Formula  System  Functional  Remark  Areal density of Zr(film)–Pt(electrode) contacts [per nm²]  Shortest distance from a film zirconium atom to an electrode platinum atom [Å]  avg. contact length, film Zr to electrode Pt [Å]
ferroelectric Pca2_1 Hf0.5Zr0.5O2(001) film sandwiched between Pt(111) electrodes under short-circuit conditions  8 cation planes thick, ordered alloy, fcc Pt strained to fit the film, abrupt single-domain model, polarization counted from cubic fluorite, at the interface that the polarization points toward  r²SCAN+rVV10  not checked against measurements; the electrode is strained by up to 5.7%; an electrode reconstructed  15.1  2.97  3.01